According to r2SCAN meta-GGA, ZnCu₆Sc₂ in #164 has an electrons per atom (filled shells, Sc 3d) of 1.9, a band centre from the Fermi level (filled shells, Sc 3d) of -2.08 eV, an electrons per atom (filled shells, Cu 3d) of 9.7, a band centre from the Fermi level (filled shells, Cu 3d) of -3.23 eV, an electrons per atom (filled shells, Zn 3d) of 9.9 and a band centre from the Fermi level (filled shells, Zn 3d) of -7.39 eV.
According to r2SCAN meta-GGA, Cs₂PbO₆H₆ in #148 has an electron density of states mass of 0.57 m_e, an effective density of conduction states at 300 K of 1.1e+19 per cm³, a distance to the next conduction band of 3.89 eV, a hole mass of 6.3 m_e, a hole density of states mass of 12 m_e and an effective density of valence states at 300 K of 1.1e+21 per cm³.
At the r2SCAN+rVV10 level, Cu₅(NH₃)₄(CN)₆ in #14 shows a formation energy of 0.0 eV/atom.
According to r2SCAN meta-GGA, Ga₂AgMg₂ in #127 has a unscreened plasma energy of free electrons of 6.37 eV, a least unscreened plasma energy over polarisations of 5.65 eV, a lowest plasmon of 1.96 eV, a width of clear window above plasmon of 0.00 eV, a plasmonic quality −ε1/ε2 at 633 nm of 0.44 and a sunlight absorbed by an opaque piece of 28 %.
According to r2SCAN+rVV10, PtN2S2 in C2/m has a cohesive energy with spin-orbit coupling of 4.52 eV/atom.
At the r2SCAN meta-GGA level, Sc₆TeSe₂S₃ in #12 shows a width of hyperbolic range of 0.75 eV and a mean interband ε2 from 800 to 2500 nm of 19.
According to r2SCAN meta-GGA, Nb₆Ta₅Sb in #71 has a states at the Fermi level of 1.15 per eV per atom.
According to r2SCAN+rVV10, RhNaK₂Cl₆ in #164 has a nearest neighbours (Rh–Cl) of 2.36 Å, a nearest neighbours (Na–Cl) of 2.70 Å and a nearest neighbours (K–Cl) of 3.21 Å.
According to r2SCAN meta-GGA, ZrHf₃Sc₄N₈ in #166 has a formation energy of -2.1 eV/atom.
According to r2SCAN+rVV10, InAg₂Se₂S in #9 has a mean Bader charge (Ag) of 0.40 e, a mean Bader charge (In) of 1.17 e, a mean Bader charge (Se) of -0.62 e and a mean Bader charge (S) of -0.73 e.
According to r2SCAN meta-GGA, Bi₂TmO₄Br in #123 has an electron effective mass of 0.27 m_e.
According to r2SCAN meta-GGA, BaIrGa in P63/mmc has a states at the Fermi level of 0.37 per eV per atom.